{"formula": "ordered BBr₀.₅I₂.₅", "sg": "Pm", "xc": "rVV10", "polycrystalline shear modulus in the Voigt-Reuss-Hill approximation [GPa]": 5.53, "VRH Young's modulus [GPa]": 14.00, "ν_H": 0.266}
{"formula": "Zr₂MoPd", "sg": "P4/mmm", "xc": "PET-MAD-S 1.6 (machine-learned potential)", "polycrystalline shear modulus in the Voigt-Reuss-Hill approximation [GPa]": 39.04, "VRH Young's modulus [GPa]": 105.6, "elastic stiffness coefficient c11 [GPa]": 173.0, "elastic stiffness coefficient c12 [GPa]": 107.2, "elastic stiffness coefficient c13 [GPa]": 82.51, "elastic stiffness coefficient c33 [GPa]": 187.2}
{"formula": "V4InC2As", "sg": "P-6m2", "xc": "PET-OMAD-S (machine-learned potential)", "polycrystalline shear modulus in the Voigt-Reuss-Hill approximation [GPa]": 100.9, "VRH Young's modulus [GPa]": 252.5, "elastic stiffness coefficient c11 [GPa]": 285.4, "elastic stiffness coefficient c12 [GPa]": 93.16, "elastic stiffness coefficient c13 [GPa]": 121.8, "elastic stiffness coefficient c33 [GPa]": 275.2}
{"formula": "Ca2Mg2SnGe", "sg": "Imma", "xc": "DFT (PBEsol)", "polycrystalline shear modulus in the Voigt-Reuss-Hill approximation [GPa]": 30.33, "VRH Young's modulus [GPa]": 74.20, "highest Gamma-point phonon wavenumber of the calculated cell [cm-1]": 287.4, "energy of mixing ΔE_mix (reference states: CaMgSn and CaMgGe, both in space group P4/nmm) [meV atom⁻¹]": 13.13, "ν_H": 0.223, "polycrystalline P-wave velocity [km s⁻¹]": 4.907}